Calculated properties

crystal  case  theory  remark  result
wurtzite AlN with In on 50% of the cation sites  stress-free, one quasi-random Al24In24N48 cell, single domain  r2SCAN+rVV10  not checked against measurements  elastic constant C11 296 GPa; elastic constant C12 127 GPa; elastic constant C13 103 GPa; elastic constant C33 301 GPa; elastic constant C44 77 GPa
ZnS (wurtzite), Cd content 25% of cation sites  0 GPa, Zn36Cd12S48 quasirandom supercell, single configuration, one polar domain  r²SCAN  not checked against measurements  elastic constant C11 113 GPa; elastic constant C12 57 GPa; elastic constant C13 46 GPa; elastic constant C33 132 GPa; elastic constant C44 25 GPa
wurtzite GaN with Be on 2.08% of the cation sites and O on 2.08% of the anion sites  stress-free, one quasi-random Ga47BeN47O cell, single domain  r²SCAN  not checked against measurements  elastic constant C11 352 GPa; elastic constant C12 127 GPa; elastic constant C13 93 GPa; elastic constant C33 397 GPa; elastic constant C44 96 GPa
Ca-substituted polar orthorhombic Hf0.5Zr0.5O2 with Ca on 3.12% of cation sites and 1.56% of the O sites vacant to compensate it  (001) layer strained biaxially by +3%, random alloy modelled by a single Zr16Hf15CaO63 SQS, no domain walls, long axis as 1 and polarization direction as 3, fluorite taken as the nonpolar reference  r2SCAN+rVV10  not checked against measurements  elastic constant C11 147 GPa; elastic constant C22 333 GPa; elastic constant C33 328 GPa; elastic constant C23 94 GPa; elastic constant C13 41 GPa; elastic constant C12 22 GPa
polar orthorhombic (Pca21) ZrO2 with Sn on 25% of the cation sites  stress-free, one quasi-random Zr24Sn8O64 cell, single domain, axis 1 the long one and 3 along the polarization as counted from fluorite  r²SCAN  not checked against measurements  elastic constant C11 107 GPa; elastic constant C22 340 GPa; elastic constant C33 317 GPa; elastic constant C23 105 GPa; elastic constant C13 -10 GPa; elastic constant C12 53 GPa
AlN (wurtzite), Gd content 16.7% of cation sites  single-domain (0001) epitaxial film, -1% biaxial strain, alloy modeled by one Al40Gd8N48 SQS  GGA-PBEsol  not checked against measurements  elastic constant C11 303 GPa; elastic constant C12 142 GPa; elastic constant C13 117 GPa; elastic constant C33 294 GPa; elastic constant C44 80 GPa
Al0.67Sc0.33N (wurtzite), Y content 16.7% of cation sites  single-domain (0001) epitaxial film, 0% biaxial strain, alloy modeled by one Al24Sc16Y8N48 SQS  r2SCAN+rVV10  not checked against measurements  elastic constant C11 255 GPa; elastic constant C12 150 GPa; elastic constant C13 130 GPa; elastic constant C33 168 GPa; elastic constant C44 96 GPa
wurtzite Al0.83Sc0.17N with Ga on 33.3% of the cation sites  stress-free, one quasi-random Al24Ga16Sc8N48 cell, single domain  r2SCAN+rVV10  not checked against measurements  elastic constant C11 338 GPa; elastic constant C12 143 GPa; elastic constant C13 120 GPa; elastic constant C33 306 GPa; elastic constant C44 98 GPa
AlN (wurtzite), B content 8.33% of cation sites  single-domain (0001) epitaxial film, +3% biaxial strain, alloy modeled by one Al44B4N48 SQS  LDA  not checked against measurements  elastic constant C11 355 GPa; elastic constant C12 105 GPa; elastic constant C13 116 GPa; elastic constant C33 290 GPa; elastic constant C44 131 GPa
Al0.75Sc0.25N (wurtzite), La content 12.5% of cation sites  0 GPa, Al30Sc12La6N48 quasirandom supercell, single configuration, one polar domain  GGA-PBEsol  not checked against measurements  elastic constant C11 228 GPa; elastic constant C12 130 GPa; elastic constant C13 114 GPa; elastic constant C33 198 GPa; elastic constant C44 71 GPa
nitrogen-doped polar orthorhombic HfO2 (space group Pca2_1), N on 9.38% of anion sites, compensating V_O on 4.69% of O sites  σ = 0, Hf32O55N6 simulation cell, monodomain, direction 1 = longest axis, direction 3 = +P defined from the fluorite structure  GGA-PBEsol  not checked against measurements  elastic constant C11 372 GPa; elastic constant C22 394 GPa; elastic constant C33 421 GPa; elastic constant C23 142 GPa; elastic constant C13 119 GPa; elastic constant C12 146 GPa
Al-substituted polar orthorhombic Hf0.5Zr0.5O2 with Al on 6.25% of cation sites and 1.56% of the O sites vacant to compensate it  (001) layer strained biaxially by +2%, random alloy modelled by a single Hf15Zr15Al2O63 SQS, no domain walls, long axis as 1 and polarization direction as 3, fluorite taken as the nonpolar reference  r2SCAN+rVV10  not checked against measurements  elastic constant C11 211 GPa; elastic constant C22 354 GPa; elastic constant C33 361 GPa; elastic constant C23 117 GPa; elastic constant C13 69 GPa; elastic constant C12 61 GPa